## ordered Al0.5In1.5O3 (R3, no. 146), -2.4% (11-20) biaxial strain
GGA-PBE results
ΔE vs. the undeformed cell: 12.40 meV per atom
average in-plane stress (tensile positive): -6.851 GPa

## SnSi2CGe2 (Imm2), +2.4% uniaxial strain along [010], other dimensions held
PET-OMAD-S (machine-learned potential) results
ΔE vs. the undeformed cell: 5.874 meV per atom
uniaxial stress σ (positive in tension): 4.094 GPa

## ordered Ga0.5Al0.5N (P3m1, no. 156), -1% strain applied along the [11-20] axis
LDA results
ΔE vs. the undeformed cell: 1.180 meV per atom
uniaxial stress σ (positive in tension): -3.150 GPa

## Cd2SSe (P3m1), -0.5% biaxial strain in the (0001) plane
PET-OMat-S+D3(BJ) (machine-learned potential) results
ΔE vs. the undeformed cell: 0.352 meV per atom
average in-plane stress (tensile positive): -0.430 GPa

## cubic aluminum trifluoride, -2% (001) biaxial strain
LDA results
ΔE vs. the undeformed cell: 11.43 meV per atom
average in-plane stress (tensile positive): -8.316 GPa

## Ba2TiSi2O8 (P4bm, no. 100), under biaxial strain of -2.25% in the (100) plane, other dimensions fixed
rigid-ion Morse (force field) results
ΔE vs. the undeformed cell: 9.388 meV per atom
average in-plane stress (tensile positive): -4.826 GPa

## Ti3CoPd2Ge3 (Amm2, no. 38), uniaxial strain ∥ [001]: +2%, transverse dimensions constant
PET-MAD-S 1.6 (machine-learned potential) results
ΔE vs. the undeformed cell: 4.532 meV per atom
uniaxial stress σ (positive in tension): 4.662 GPa

## Ba3BPO7 (P6_3mc, no. 186), +1.5% strain applied along the [0001] axis
r²SCAN results
ΔE vs. the undeformed cell: 1.036 meV per atom
uniaxial stress σ (positive in tension): 1.582 GPa

## SnPt4Se10, sheet, +1% biaxial strain in its plane
GGA-PBE results
ΔE vs. the undeformed cell: 2.296 meV per atom
average in-plane stress σ2D (+ tensile, − compressive): 0.874 N/m

## WS2, sheet, +0.8% biaxial strain in its plane
WC results
ΔE vs. the undeformed cell: 2.057 meV per atom
average in-plane stress σ2D (+ tensile, − compressive): 1.385 N/m

## CuFeCoAu (Pmm2), -0.8% biaxial strain in the (001) plane
EAM (force field) results
ΔE vs. the undeformed cell: 0.406 meV per atom
average in-plane stress (tensile positive): -0.612 GPa

## TaNbC2 (P4/mmm), +1.5% uniaxial strain along [110]
PET-OMat-S (machine-learned potential) results
ΔE vs. the undeformed cell: 4.200 meV per atom
uniaxial stress σ (positive in tension): 7.711 GPa